At the HSE06 on r²SCAN geometries level, an O atom (bonded to 1 In and 2 Zn; 3.48 Å from the defect) at an O vacancy (charge 0; the missing O was bonded to 3 In; nearest metals In at 1.6 Å, In at 2.0 Å, In at 2.2 Å, Ga at 3.0 Å and Zn at 3.2 Å) in a-InGaZnO (In:Ga:Zn = 4:2:3) (remark: such values missed their lab check; a learned potential made the glass) shows a quadrupole coupling C_Q of ¹⁷O of 4.73 MHz.
According to LAK on r²SCAN geometries, an In atom (neighbours O at 2.06, 2.11, 2.12, 2.22 and 2.51 Å; nearest metal Ga at 2.94 Å; 5.33 Å from the defect) at an O vacancy (charge +1; the missing O was bonded to 1 In, 1 Ga and 2 Zn; nearest metals Ga at 1.9 Å, Zn at 2.0 Å, In at 2.5 Å, Zn at 2.6 Å and Zn at 3.3 Å) in InGaZnO4 (amorphous) (remark: not checked against measurements; a learned potential made the glass; it may ionize in a larger cell; the isotropic part lacks core polarization; this form is never the stable one in HSE06) has an isotropic ¹¹⁵In hyperfine coupling of 128 MHz, a principal ¹¹⁵In hyperfine value (smallest in size) of 126 MHz, a principal ¹¹⁵In hyperfine value (middle in size) of 126 MHz and a principal ¹¹⁵In hyperfine value (largest in size) of 130 MHz.
At the PBEsol level, Al randomly substituted for Zr in ZrN (space group Fm-3m, #225) (c = 12.0/100 per lattice site, or 24% relative to Zr sites only) shows a typical distance from Al to the nearest Al of 3.04 Å, a typical distance from Al to the nearest Zr of 3.10 Å, a typical distance from Al to the nearest N of 2.06 Å, a typical distance from Zr to the nearest Zr of 3.13 Å, a typical distance from Zr to the nearest N of 2.22 Å and a typical distance from N to the nearest N of 2.94 Å.
At the r²SCAN on HSE06 geometries level, substitutional Y on the Si site in α-quartz SiO2 (charge 0, spin 1/2, about C1 symmetry, nucleus: O with 1 Si at 1.58 Å and 1 Y at 2.07 Å, 2.83 Å from the atom with the most spin) shows a quadrupole coupling eQVzz/h of ¹⁷O of -2.17 MHz and a net spin on the atom (in its Voronoi cell) of 0.050 electrons.
According to HSE06 ΔSCF on r²SCAN+rVV10 geometries, a Si atom (in ClHSi; bonded to H and Cl, and to N of the surface) of the adsorbed product of the step N-SiH2Cl* + H → N-SiHCl* + H2 (earlier: SiH2Cl2 binds at N-H and loses Cl as HCl) on (0001) surface of β-Si3N4 with NH2 and NH coverages of 6.0 and 6.0 nm⁻² (adsorbate coverage of 0.67 per nm²) (remark: not checked against measurements; the product may have lower forms; less sure, as electrons probably drifted into a level that the hole pulls down) has a core-level Si 2p3/2 binding-energy shift (relative to Si bonded to 2 H and 2 Cl in gaseous SiH2Cl2) of -3.19 eV.
According to r²SCAN, an O atom (bonded to 3 In and 1 Ga; 2.92 Å from the defect) at an O vacancy holding one H (charge +1; as H on metal; the missing O was bonded to 4 In; nearest metals In at 2.0 Å, In at 2.3 Å, In at 2.6 Å, In at 2.7 Å and Ga at 3.4 Å) in a-InGaZnO (In:Ga:Zn = 10:1:1) (remark: such values missed their lab check; a learned potential made the glass; the sign means little, as η is near 1) has a quadrupole coupling C_Q of ¹⁷O of 0.56 MHz and a field-gradient asymmetry η of 0.98.
According to PBE0-D3(BJ)/SMD//B3LYP-D4 with no outer waters, the aqueous equilibrium [Sr(H2O)9]²⁺ + C2H4O7P2⁴⁻ ⇌ [Sr(C2H4O7P2)(H2O)5]²⁻ + 4 H2O (ligand, in any protonation state: 1-hydroxyethane-1,1-diphosphonate) (remark: the same calculation in ωB97M-V/SMD missed its lab check; the method's mean absolute error on like measurements is 8.8 log units) has a log10 of the binding constant at 25 °C of 20.4.
At the scalar-relativistic r²SCAN level, an isolated pair of neutral Mg and Zr atoms (lowest electronic state found, relative to the separate atoms) (remark: not checked against measurements) shows an interaction energy (0.5 Å apart) of 986.9 eV, an interaction energy (0.6 Å apart) of 550.8 eV, an interaction energy (0.7 Å apart) of 326.1 eV and an interaction energy (0.8 Å apart) of 207.9 eV.
According to r²SCAN-D4//PBE0-D3(BJ), the gas-phase reaction WHCl4 → WCl3 + HCl (remark: not checked against measurements) has a reaction enthalpy at 298 K of 150.5 kJ/mol.
At the HSE06 level, an O vacancy near the interface of amorphous Al2O3 on amorphous SiO2 (0.1 Å into the amorphous SiO2 from interface 2, at a site bonded to 1 Al + 1 Si) (remark: one site in one model; a metastable level; a nearby site is lower; a lower state of another sort isn't counted; includes a wider rearrangement of the stack; not converged with the cell's size; this method missed its lab check) shows a transition level above valence band of amorphous Al2O3 (+2/+1) of 1.98 eV, a transition level below conduction band of amorphous Al2O3 (+2/+1) of 3.45 eV, a transition level above valence band of amorphous SiO2 (+2/+1) of 2.47 eV and a transition level below conduction band of amorphous SiO2 (+2/+1) of 5.01 eV.
At the ωB97M-V//ωB97X-D3(BJ) level, the gas-phase ion-pair formation e⁻ + RhCp(CO)(CNMe) → Rh(CO)(CNMe)⁺ + Cp⁻ + e⁻ (CNMe: methyl isocyanide) (remark: not checked against measurements; a ground state's spin is unsure) shows a thermochemical threshold energy at 0 K of 8.44 eV.
According to HSE06, an O vacancy near the interface of orthorhombic Hf0.5Zr0.5O2(100) on amorphous SiO2 (0.3 Å into the orthorhombic Hf0.5Zr0.5O2 from interface 1, at a site bonded to 1 Hf + 1 Si + 1 Zr) (remark: one site in one model; this method missed its lab check) has an isotropic Zr-91 hyperfine coupling of the atom with the most spin (charge state +1) of -131.0 MHz.
At the r²SCAN level, a Ga atom (bonded to 5 O at 1.87 to 2.03 Å) in a-In-Ga-O (cation ratio In:Ga = 1:5) (sample 2, generated by quenching, no defect introduced) (remark: such values missed their lab check; a learned potential made the glass) shows a quadrupole coupling C_Q of ⁷¹Ga of 9.0 MHz and a field-gradient asymmetry η of 0.41.
According to PBE0-D3(BJ) on r²SCAN+rVV10 geometries, the reaction Al-N + H2O → Al-OH + H-N of one molecule with one Al-N bond in amorphous phase of Al3O3N (for a representative 1.78 Å bond between the Al under attack (bound to 2 O, 2 N) and the leaving-group N (bound to 4 Al, at 94°, 110° and 116° to the bond)) (remark: a learned potential made the glass) has a calculated gap of the cell at Γ (before the molecule comes) of 5.47 eV and a calculated gap of the cell at Γ (with the molecule beside it, before it reacts) of 5.59 eV.
At the ωB97M-V//r²SCAN+rVV10 level, the reaction AlCl3(g) + H* → AlCl2* + HCl(g) (exchange with a surface group; the molecule's Cl atom bonds to the surface group's H atom, and the rest of the molecule stays on the surface) at a surface Al atom on H/AlN(0001) (H-covered to 0.75 monolayer, 1.00 nm² periodic surface cell) (remark: not checked against measurements; a higher saddle may lie on the way; a lower path may exist; the barrier may be largely the molecule's release from another site) shows an activation barrier (from the adsorbed state) of 3.21 eV, a transition-state energy (relative to the separated reactants) of 0.07 eV and a reverse barrier (from the adsorbed products) of 0.72 eV.
At the r²SCAN level, GaN (P63mc) with Si on 2.08% of the Ga sites (9.2×10²⁰ cm⁻³) (periodic array of neutral dopants, at the undoped r2SCAN lattice, no spin-orbit coupling) (remark: not checked against measurements) shows a Fermi level above the conduction band edge of 1.162 eV.
At the scalar-relativistic r²SCAN level, the carbon–platinum neutral-atom pair in isolation (zero of energy at infinitely separated atoms, lowest electronic state obtained) (remark: not checked against measurements; lacks spin-orbit coupling, which matters here) shows an interaction energy (0.8 Å apart) of 126.2 eV, an interaction energy (0.9 Å apart) of 69.69 eV, an interaction energy (1 Å apart) of 37.21 eV, an interaction energy (1.1 Å apart) of 18.11 eV, an interaction energy (1.2 Å apart) of 6.740 eV and an interaction energy (1.3 Å apart) of 0.024 eV.
According to HSE06 ΔSCF on r²SCAN+rVV10 geometries, a surface Hf atom (bonded to 6 O, and to O of the adsorbate; 1.4 Å below the adsorbate-free surface's top heavy atom) beside intact adsorbed MoO2Cl2 on bare (-111) surface of monoclinic HfO2 (adsorbate coverage of 0.76 per nm²) (remark: its lab check passed, but had no case like this; less sure for a transition metal in a compound) has a core-level Hf 4f7/2 binding-energy shift (relative to the substrate's own line) of -0.04 eV.
According to ωB97M-V//ωB97X-D3(BJ), the gas-phase dissociative ionization e⁻ + SiF3(dmae) → SiF2(dmae)⁺ + F + 2 e⁻ (dmae: 2-dimethylaminoethoxo) (remark: not checked against measurements) has a thermochemical threshold energy at 0 K of 11.58 eV.
According to r²SCAN+rVV10, the reaction SiH2(g) → SiH2* (addition to dangling bonds; the Si atom bridges the two sites) at two bonded surface atoms (bare Si and bare C) on otherwise H-saturated 4H-SiC(11-20) (slab model with a 1.07 nm² lateral cell) (remark: this method missed its lab check on barriers; no saddle was found) has an activation barrier (from the start of the path) of 0.00 eV.
At the scalar-relativistic r²SCAN level, an isolated pair of neutral Li and Ag atoms (lowest electronic state found, spin-unrestricted) shows an expectation value of S² (0.1 Å apart) of 2.00, an expectation value of S² (0.125 Å apart) of 2.00, an expectation value of S² (0.15 Å apart) of 2.00, an expectation value of S² (0.2 Å apart) of 2.00, an expectation value of S² (0.25 Å apart) of 0.00 and an expectation value of S² (0.3 Å apart) of 0.00.
According to LDA, Pca2₁ Hf0.5Zr0.5O2 (0 GPa, Hf16Zr16O64 quasirandom supercell, single configuration) has a calculated band gap of 4.0 eV.
At the PBEsol level, polar orthorhombic (Pca21) ZrO2 with Mg on 3.12% of the cation sites and compensating vacancies on 1.56% of the O sites ((001) film at -3% biaxial strain, one quasi-random Zr31MgO63 cell, uniform polarization reversal with oxygen crossing the cation planes, through Pbcm) (remark: not checked against measurements) shows an energy of the reversed state relative to the start, with the dopants left in place of -0.1 meV per formula unit and a spontaneous polarization (half the charge switched along c) of 63.6 μC/cm².
At the r²SCAN+rVV10//rev-vdW-DF2 level, detachment of C6H6 from surface-bound Mo(C6H6), with both C6H6 and Mo staying adsorbed, on Mo(321) (remark: the same calculation in rev-vdW-DF2 missed its lab check; the barrier may be far too high, as the path may not begin at the reactant's lowest pose; DFT didn't follow the whole path) shows an activation barrier from the adsorbed reactant of 1.15 eV.
At the scalar-relativistic CCSD(T) level, the bromine–platinum neutral-atom pair in isolation (lowest electronic state obtained, classical binary collision, repulsive part of the potential only, energy in the centre-of-mass frame) (remark: not checked against measurements) shows a momentum-transfer cross section (at 100 eV) of 4.85 Å², a momentum-transfer cross section (at 300 eV) of 3.22 Å², a momentum-transfer cross section (at 1000 eV) of 1.85 Å² and a momentum-transfer cross section (at 3000 eV) of 1.02 Å².
At the RPBE//rev-vdW-DF2 level, CHNH_ad → CNH_ad + H_ad on IrSi (011) (Si-terminated, axes b < a < c) shows an activation barrier from the adsorbed reactant of 1.20 eV.
According to rev-vdW-DF2, CCCC adsorbed on Si-terminated MnP-type RhSi(011) (axes b < a < c) has a shortest bond from adsorbate C to surface Si of 1.83 Å, a shortest bond from adsorbate C to surface Rh of 2.41 Å and a longest C-C bond length within the adsorbate of 1.34 Å.
At the transition-state theory on r²SCAN+rVV10 level, the reaction O-H* + Ru(EtCp)2 → O-Ru(EtCp)* + EtCpH (Ru(EtCp)2 = bis(ethylcyclopentadienyl)ruthenium) on Cu2O(100) with 5.6 bridging OH per nm² (a model of copper's native oxide) (1.43 nm² cell, gas at 10 Pa) (remark: this method missed its lab check on sticking probabilities; with estimated vibrations) shows a log10 of the prefactor of the reaction from the adsorbed state in s⁻¹ (250 °C) of 13.5 and a log10 of the rate constant of the reaction from the adsorbed state in s⁻¹ (250 °C) of -5.9.
At the r²SCAN+rVV10 level, a full inhibitor layer of 1,2-ethanedithiol (bound by ethanedithiol + OH* → C2H5S2* + H2O) on amorphous Al2O3 with 7.2 OH per nm² (1.11 nm² cell, 2.7 molecules per nm²) (remark: one patch of a glass that a learned potential made; the full layer is unfavourable at 200 °C and 100 Pa; the slab has a lower form) shows a diameter of the widest opening once the most weakly held molecule is removed of 3.9 Å, a fraction of the surface covered by the molecules' van der Waals spheres of 0.72, a diameter of the widest opening of 2.7 Å and a mean height of the molecules' top atoms above the surface of 2.6 Å.
According to r²SCAN+rVV10, a Si atom (in SiH3; bonded to 3 H, and to Si of the surface; one of 2 alike) of reacted Si2H6 (split into 2 × SiH3 (on Si)) on bare Si(100) p(2×2) surface with tilted dimers (adsorbate coverage of 0.85 per nm²) (remark: other products may be lower) has a bond length Si-H of 1.49 Å, a bond length Si-Si (to the surface) of 2.34 Å and a height above the adsorbate-free surface's top heavy atom of 1.9 Å.
According to r²SCAN, substitutional Al on the Ni site in NiSi (space group Pnma, #62) has a Bader charge of Al of 2.12 e, a magnetic moment of Al of 0.0 μB, a relaxation volume of 7.8 Å³, a shortest Al-Si distance of 2.42 Å and a shortest Al-Ni distance of 2.54 Å.
According to r²SCAN + transition-state theory with r²SCAN vibrations, the Al adatom on Al-terminated D022 Al3Hf(112) (top atoms shifted to the lowest form found in the cut's own cell) (remark: this method missed its lab check on pure metals' adatoms; uses lower magnetic states in which it wasn't relaxed) has a log10 of the defect's own diffusion coefficient in cm²/s at 300 °C (across [11-1]) of -8.8, a log10 of the surface mass-transport diffusivity δD in cm³/s at 100 °C (across [11-1], stoichiometric crystal) of -27.5, a log10 of the surface mass-transport diffusivity δD in cm³/s at 300 °C (across [11-1], stoichiometric crystal) of -21.1 and a log10 of the surface mass-transport diffusivity δD in cm³/s at 400 °C (across [11-1], stoichiometric crystal) of -19.3.